First-principles data

When a neutral iodine-on-copper antisite (ICu) in Cu2ZnI4 (I-42m, tetragonal) (35-site supercell) is calculated with DFT-r2SCAN, the average outward relaxation of the first-neighbor shell around the defect is 0.444 Å and the greatest distance moved by any host atom is 0.869 Å.
When a neutral Al vacancy (site 2 of 2) in Lu3AlO6 (R-3) (40-atom cell) is calculated with DFT-r2SCAN, the average outward relaxation of the first-neighbor shell around the defect is 0.332 Å and the greatest distance moved by any host atom is 0.368 Å.
When a neutral missing hafnium atom (VHf) (11-fold site) in Hf5Sb3 (Fmmm, orthorhombic) (32-site supercell) is calculated with DFT-r2SCAN, the average outward relaxation of the first-neighbor shell around the defect is -0.018 Å and the greatest distance moved by any host atom is 0.204 Å.
When a neutral Ir vacancy in Zr2Ir (I4/mcm) (24-atom cell) is calculated with DFT-r2SCAN, the average outward relaxation of the first-neighbor shell around the defect is -0.014 Å and the greatest distance moved by any host atom is 0.060 Å.